{"compound": "Hf3Ta2Si3N", "space_group": "P63/mcm", "method": "DFT (r2SCAN)", "shear elastic modulus [GPa]": 135, "Young modulus [GPa]": 332}
{"compound": "Bi2Sb2Te3", "space_group": "R-3m", "method": "r²SCAN+rVV10", "shear elastic modulus [GPa]": 20.7, "Young modulus [GPa]": 51.9}
{"compound": "Ga3AlO6", "space_group": "Pna21", "method": "r²SCAN+rVV10", "shear elastic modulus [GPa]": 86, "Young modulus [GPa]": 226}
{"compound": "ThPa3V5Si3O28", "space_group": "P1", "method": "DFT (r2SCAN)", "shear elastic modulus [GPa]": 25, "Young modulus [GPa]": 68}
{"compound": "TbGa3", "space_group": "Pm-3m", "method": "DFT (r2SCAN)", "shear elastic modulus [GPa]": 41, "Young modulus [GPa]": 104}
{"compound": "Zr2AsTe2", "space_group": "R-3m", "method": "DFT (r2SCAN)", "shear elastic modulus [GPa]": 22, "Young modulus [GPa]": 53}
{"compound": "Cu28Be3Ge5", "space_group": "Cm", "method": "DFT (r2SCAN)", "shear elastic modulus [GPa]": 43, "Young modulus [GPa]": 119}
{"compound": "NiRh3O8", "space_group": "Fmmm", "method": "DFT (r2SCAN)", "shear elastic modulus [GPa]": 92, "Young modulus [GPa]": 244}
{"compound": "K8Sc9Zr18O18N18", "space_group": "P3m1", "method": "DFT (r2SCAN)", "shear elastic modulus [GPa]": 91, "Young modulus [GPa]": 226}
{"compound": "CsNi10Sn2Te4", "space_group": "P4/mmm", "method": "r²SCAN+rVV10", "shear elastic modulus [GPa]": 22, "Young modulus [GPa]": 55}
{"compound": "CaYNiTaO6", "space_group": "Pc", "method": "r²SCAN+U", "shear elastic modulus [GPa]": 80, "Young modulus [GPa]": 209}
{"compound": "Zr2GaBi2Sb", "space_group": "P-4m2", "method": "DFT (r2SCAN)", "shear elastic modulus [GPa]": 61, "Young modulus [GPa]": 149}
{"compound": "ScZr2Al", "space_group": "I4/mmm", "method": "DFT (r2SCAN)", "shear elastic modulus [GPa]": 46, "Young modulus [GPa]": 116}
{"compound": "CaPt", "space_group": "Pnma", "method": "DFT (r2SCAN)", "shear elastic modulus [GPa]": 29, "Young modulus [GPa]": 76}
{"compound": "Ba4As2Te", "space_group": "I-42d", "method": "r²SCAN+rVV10", "shear elastic modulus [GPa]": 20, "Young modulus [GPa]": 50}
{"compound": "Ba5Sn2O9", "space_group": "C2/m", "method": "DFT (r2SCAN)", "shear elastic modulus [GPa]": 45, "Young modulus [GPa]": 118}
{"compound": "Ti2Fe4AlSiH", "space_group": "Pmmm", "method": "DFT (PBEsol)", "shear elastic modulus [GPa]": 139, "Young modulus [GPa]": 346}
{"compound": "SrCaGaTaO6", "space_group": "Pc", "method": "DFT (r2SCAN)", "shear elastic modulus [GPa]": 93, "Young modulus [GPa]": 238}
{"compound": "NaTe2", "space_group": "I4/mcm", "method": "DFT (r2SCAN)", "shear elastic modulus [GPa]": 13, "Young modulus [GPa]": 34}
{"compound": "Ta3VN4", "space_group": "P-6m2", "method": "DFT (r2SCAN)", "shear elastic modulus [GPa]": 253, "Young modulus [GPa]": 612}
{"compound": "AlSi2AsTe6", "space_group": "R3", "method": "DFT (r2SCAN)", "shear elastic modulus [GPa]": 13, "Young modulus [GPa]": 33}
{"compound": "Zr2TaSi2", "space_group": "Immm", "method": "DFT (r2SCAN)", "shear elastic modulus [GPa]": 87, "Young modulus [GPa]": 221}
{"compound": "NaTa14Nb4S4", "space_group": "P4/mmm", "method": "DFT (r2SCAN)", "shear elastic modulus [GPa]": 27, "Young modulus [GPa]": 75}
{"compound": "sulvanite Cu3VS4", "method": "DFT (r2SCAN)", "shear elastic modulus [GPa]": 28, "Young modulus [GPa]": 70}